First-principles data

GGA-PBEsol predicts that BeCdSe2 (P-4m2) has a static k value of 10.